Ca2IrPdAl4 in Amm2 was studied in r2SCAN, where its partial DOS of Ca 3d states at EF per eV and Ca atom equals 0.35, its partial DOS of Ir 5d states at EF per eV and Ir atom equals 0.40, its partial DOS of Pd 4d states at EF per eV and Pd atom equals 0.11 and its partial DOS of Al 3p states at EF per eV and Al atom equals 0.43.

Within r2SCAN, hexagonal CoMnSi is found to have a partial DOS of Mn 3d states at EF per eV and Mn atom of 0.37, a partial DOS of Co 3d states at EF per eV and Co atom of 0.59 and a partial DOS of Si 3p states at EF per eV and Si atom of 0.15.

Within r²SCAN+rVV10, AuSb2Sr4 in R-3m, no. 166 is found to have a partial DOS of Sr 4d states at EF per eV and Sr atom of 0.53, a partial DOS of Au 5d states at EF per eV and Au atom of 0.012, a partial DOS of Sb 5s states at EF per eV and Sb atom of 0.056 and a partial DOS of Sb 5p states at EF per eV and Sb atom of 0.048.

Within r2SCAN, Sc4Nb2Ga3N3 in C2/c is found to have a partial DOS of Sc 3d states at EF per eV and Sc atom of 0.26, a partial DOS of Nb 4d states at EF per eV and Nb atom of 0.43, a partial DOS of Ga 4s states at EF per eV and Ga atom of 0.022, a partial DOS of Ga 4p states at EF per eV and Ga atom of 0.18 and a partial DOS of N 2p states at EF per eV and N atom of 0.040.

Within r2SCAN, ZrCo3B in Pm-3m is found to have a partial DOS of Zr 4d states at EF per eV and Zr atom of 0.050, a partial DOS of Co 3d states at EF per eV and Co atom of 0.40 and a partial DOS of B 2p states at EF per eV and B atom of 0.049.

Within r2SCAN, CrRu6V5 in Cmmm, no. 65 is found to have a partial DOS of V 3d states at EF per eV and V atom of 1.11, a partial DOS of Cr 3d states at EF per eV and Cr atom of 0.80 and a partial DOS of Ru 4d states at EF per eV and Ru atom of 0.52.

Within r²SCAN+rVV10, NbSe6V2 in C2/m, no. 12 is found to have a partial DOS of Nb 4d states at EF per eV and Nb atom of 0.27, a partial DOS of V 3d states at EF per eV and V atom of 1.61 and a partial DOS of Se 4p states at EF per eV and Se atom of 0.15.

Within r2SCAN, In7Sn5Bi in Cm is found to have a partial DOS of In 5s states at EF per eV and In atom of 0.11, a partial DOS of In 5p states at EF per eV and In atom of 0.28, a partial DOS of Sn 5s states at EF per eV and Sn atom of 0.071, a partial DOS of Sn 5p states at EF per eV and Sn atom of 0.38, a partial DOS of Bi 6s states at EF per eV and Bi atom of 0.035 and a partial DOS of Bi 6p states at EF per eV and Bi atom of 0.50.

Within r2SCAN, Cu3Ge4PtSr2 in P-4m2, no. 115 is found to have a partial DOS of Sr 4d states at EF per eV and Sr atom of 0.42, a partial DOS of Pt 5d states at EF per eV and Pt atom of 0.46, a partial DOS of Cu 3d states at EF per eV and Cu atom of 0.15, a partial DOS of Ge 4s states at EF per eV and Ge atom of 0.070 and a partial DOS of Ge 4p states at EF per eV and Ge atom of 0.50.

Cu4ScSe4 in I-42m was studied in r2SCAN, where its partial DOS of Cu 3d states at EF per eV and Cu atom equals 0.52, its partial DOS of Sc 3d states at EF per eV and Sc atom equals 0.39 and its partial DOS of Se 4p states at EF per eV and Se atom equals 0.56.

Within r2SCAN, In8RuY2 in P4/mmm, no. 123 is found to have a partial DOS of Y 4d states at EF per eV and Y atom of 0.44, a partial DOS of Ru 4d states at EF per eV and Ru atom of 0.62, a partial DOS of In 5s states at EF per eV and In atom of 0.052 and a partial DOS of In 5p states at EF per eV and In atom of 0.21.

AuBa2Se5Sn in Cmc21, no. 36 was studied in r²SCAN+rVV10, where its partial DOS of Ba 5d states at EF per eV and Ba atom equals 0.040, its partial DOS of Au 5d states at EF per eV and Au atom equals 0.30, its partial DOS of Sn 5s states at EF per eV and Sn atom equals 0.013, its partial DOS of Sn 5p states at EF per eV and Sn atom equals 0.007 and its partial DOS of Se 4p states at EF per eV and Se atom equals 0.29.